Simulation summary

| crystal | case | functional | remark | IP [eV] |
|---|---|---|---|---|
| ordered In0.5Ga0.5Se0.5Te0.5 | 2D slab, +1.2% equibiaxial in-plane strain | DFT-LDA | doubtful | 5.24 |
| ordered W0.25Mo0.75S2 | 2D slab, uniaxially strained by +4.5% along a shortest lattice vector, transverse dimensions unchanged | r2SCAN meta-GGA | - | 5.89 |
| SnSO4 | 2D slab, -1% equibiaxial in-plane strain | DFT (PBEsol) | - | 8.06 |
| Tl3Ga3S2Se4 | 2D slab | DFT (PBE) | doubtful | 5.71 |
| Ge2PBr | 2D slab, +1% equibiaxial in-plane strain | DFT-LDA | - | 5.82 |
| CaSn3O4 | 2D slab | PBEsol+D3(BJ) | doubtful | 4.99 |
| ordered GaSe0.5S0.5 | 2D slab | HSE06@PBE | doubtful | 6.67 |
| LiAlCl4 | 2D slab, lattice parameters set to LiGaCl4 values | DFT (PBE) | - | 7.76 |
| MoSSe | 2D slab, uniaxial strain εyy = -0.8%, y in-plane and ⊥ shortest lattice vector | DFT-LDA | doubtful | 6.22 |
| GeBi2Te4 | sheet | PBE0@PBE | doubtful | 5.20 |
| ScBCO | 2D slab | DFT-LDA | doubtful | 5.07 |
| MgCl2 | sheet | LAK | - | 8.80 |
| Bi3SbTe6 | sheet | HSE06@PBE | - | 5.43 |
| SnGeBi4Te8 | sheet | PBE+D3(BJ) | doubtful | 5.18 |
| BiSbS3 | 2D slab | DFT (PBE) | doubtful | 6.18 |
| ZrSe2 | sheet | r2SCAN meta-GGA | - | 5.85 |
| ordered WTe1.5S0.5 | 2D slab, -1.5% equibiaxial in-plane strain | HSE06 hybrid DFT | doubtful | 5.37 |
| FeCl3 | 2D slab | HSE03 | - | 8.55 |
| ZrSSe | sheet, +2% biaxial strain in its plane | optB88-vdW | doubtful | 6.18 |
| SbAsN2 | 2D slab, +0.75% equibiaxial in-plane strain | revPBE | - | 4.70 |
| NaAlI4 | 2D slab | r2SCAN meta-GGA | - | 6.14 |
| InScTe3 | 2D slab | DFT (PBEsol) | doubtful | 4.93 |
| ordered W0.5Mo0.5Te2 | 2D slab | HSE06@PBE | - | 4.92 |
| HfTiS4 | sheet | DFT (PBEsol) | - | 5.98 |